Simulation summary

a-InGaZnO$_{4}$ obtained at a quenching rate of 270 K ps⁻¹, Ga atom (bonded to 4 O; 3.26 Å from the defect) at an O vacancy (charge +2; the missing O was bonded to 1 In and 3 Zn; nearest metals Zn at 1.9 Å, Zn at 2.1 Å, In at 2.6 Å, Zn at 2.9 Å and Ga at 3.3 Å) by LAK on r²SCAN geometries (remark: such values missed their lab check; a learned potential made the glass; includes a lasting rearrangement of the glass; the sign means little, as η is near 1) → ⁷¹Ga quadrupole coupling constant (C_Q) -15.7 MHz
gas-phase reaction PdMe2(tmeda) → PdMe2 + tmeda, tmeda: tetramethylethylenediamine by a collision-limit estimate on ωB97M-V//PBE0-D3(BJ) (remark: not checked against measurements) → upper limit of log10 k∞ (k∞ in s⁻¹) at 200 °C 0.9, upper limit of log10 k∞ (k∞ in s⁻¹) at 300 °C 4.2, upper limit of log10 k∞ (k∞ in s⁻¹) at 400 °C 6.4
alpha-aluminum oxide, Cr dopant on an Al site (Cr$_{\mathrm{Al}}$), overall spin moment 4 μB when the defect charge is -1, 5 μB when it is -2 by DD-r²SCAN (remark: such values missed their lab check) → PL band width W(0 K) for hole capture by the -2 state 0.67 eV
am-HfO$_{2}$ with a surface OH concentration of 6.7 per nm², C atom (bonded to 2 H and 2 C; one of 4 alike) of intact adsorbed HexSH, adsorbed at a surface density of 0.84 × 10¹⁴ per cm² by r²SCAN+rVV10 (remark: one small patch, and a learned potential made the glass) → length of the C–H bond 1.10 Å, shortest C–C bond length 1.52 Å, longest C-C bond distance 1.53 Å, Δz above the uppermost heavy atom of the adsorbate-free surface 0.4 Å
hydroxylated α-cristobalite SiO$_{2}$(101) (single silanols, 4.9 OH/nm²), band of the O-C stretch of CH3 bonded to O (mixed with the skeletal bend at Hf bonded to five O; the 3rd highest in wavenumber of 3 such; one mode per cell) at the reacting site after the step O-H* + Hf(OMe)4 → O-Hf(OMe)3* + MeOH, 1.6 nm² surface cell by DFT (PBEsol) (remark: such values missed their lab check in r2SCAN+rVV10; the product may have lower forms) → harmonic vibrational frequency 1066 1/cm
*C$_{2}$H$_{5}$ → *CH$_{3}$CH + *H on theta-CuAl$_{2}$(001) (Al-terminated) by rev-vdW-DF2 (remark: this method missed its lab check) → activation energy from the adsorbed reactant 1.47 eV
Th3P4-type La$_{3}$Se$_{4}$, at the r2SCAN equilibrium geometry by HSE06 + Boltzmann transport with a constant mean free path (remark: the same calculation in r2SCAN missed its lab check; without dispersion, so weakly bound layers or chains may lie too far apart) → ordinary Hall coefficient for ω$_{cτ}$ ≪ 1 at 295 K (R$_{H}$ < 0 for electrons) -10.6 ×10⁻¹⁰ m³/C
gaseous HCS, name: thioformyl radical by CCSD(T)//ωB97X-D3(BJ) (remark: not checked against measurements; spin-contaminated) → EA (vertical) 0.21 eV
sinoite (disilicon dinitride oxide), F dopant on a N site (F$_{\mathrm{N}}$) by r²SCAN with HSE06 band edges (remark: such peaks were too low in GaN) → peak emission energy E$_{em}$ for electron capture at charge +2 (if radiative) 1.23 eV
gaseous SnH2(NMe2)2⁻, doublet, anion of: bis(dimethylamido)dihydridotin by ωB97X-D3(BJ) (remark: the ion is at best metastable) → center-to-ligand d$_{min}$(Sn–H) 1.768 Å, longest Sn–H distance from the central atom to a ligand 1.857 Å, center-to-ligand d$_{min}$(Sn–N) 2.095 Å, longest Sn–N distance from the central atom to a ligand 2.203 Å, H-Sn-H bond angle 98 degrees, narrowest H–Sn–N angle 91 degrees
clean Ru(0001) surface, (2,4-dimethylpentadienyl)(ethylcyclopentadienyl)ruthenium adsorbed on a full inhibitor layer of acetylacetone (enol) (bound by Hacac → C5H7O2* + ½ H2; 2.5 per nm²), 1.57 nm² slab cell, gas phase at 10 Pa by transition-state theory on r²SCAN+rVV10 (remark: not checked against measurements; with estimated vibrations) → log₁₀ of the equilibrium fractional surface coverage of the undissociated molecule at 250 °C, reactions excluded -6.4
gas-phase reaction TeBr2 + NH3 → TeBr(NH2) + HBr by ωB97M(2)//PBE0-D3(BJ) (remark: not checked against measurements) → ΔH_298K for the reaction 54.3 kJ/mol
clean (001) face of TiSi$_{2}$ in the C54 structure, surface Ti atom (bonded to H and 8 Si, and to C of the adsorbate; level with the adsorbate-free surface's top heavy atom) beside reacted Ta(NMe2)5 (split into C8H24N4Ta (on Si and Ti) and C2H6N (on Ti)), adsorbed at a surface density of 0.64 × 10¹⁴ per cm² by r²SCAN+rVV10 (remark: the thin slab distorts; the surface is metastable, as it has a lower form; other products may be lower) → length of the Ti–H bond 2.15 Å, shortest Ti–Si bond length 2.54 Å, length of the longest titanium–silicon bond 2.86 Å, Ti(surface)-C(adsorbate) bond distance 2.64 Å
Co at the Cu(111)/β-Si$_{3}$N$_{4}$(0001) coincidence interface, interfacial solute density of one atom per 0.50 nm², 9:1 surface cells in coincidence at 0°, Si$_{3}$N$_{4}$ side strained by -0.3% and -0.3% by r2SCAN meta-GGA (remark: not checked against measurements; an idealized interface, with no sites tried inside the Si3N4) → segregation energy at the most stable site, relative to a substitutional site in bulk Cu (negative = favorable segregation) -0.25 eV
amorphous Ga$_{2}$O$_{3}$, Ga atom (bonded to 5 O; 2.72 Å from the defect) at interstitial H (charge +1; as a hydroxyl; nearest metals Ga at 2.4 Å, Ga at 2.4 Å, Ga at 2.7 Å, Ga at 2.7 Å and Ga at 2.7 Å) by HSE06 on r²SCAN geometries (remark: such values missed their lab check; a learned potential made the glass) → ⁷¹Ga quadrupole coupling constant (C_Q) 16.6 MHz
gas-phase addition of SiH$_{4}$ to WOCl$_{4}$ to form WH(SiH$_{3}$O)Cl$_{4}$ by PW6B95-D3(BJ)//ωB97X-D3(BJ) (remark: not checked against measurements) → activation enthalpy at 298 K relative to the separated reactants on the singlet surface 90.8 kJ/mol